Simulation summary

PBEsol predicts that the Si-terminated fluorite CoSi2(111) / 4 atomic planes of bcc Ta(110) / Si-terminated fluorite CoSi2(111) junction (listed from the bottom up, matched at 5:8:5 surface cells, strained by up to 1%, each crystal's close-packed rows turned from the last one's by 25° then 25°, the two leads aligned) (remark: the same calculation in r2SCAN missed its lab check; an idealized interface) has a Dupré work of adhesion W_A between Ta and the CoSi2 on top of it of 3.91 J/m².
rev-vdW-DF2//r2SCAN+rVV10 predicts that acetic acid adsorbed on Cu2O(100) with 5.6 bridging OH per nm² (a model of copper's native oxide) (1.43 nm² cell) (remark: not checked against measurements) has a molecular adsorption energy, E(surface + molecule) − E(surface) − E(molecule) of -0.79 eV.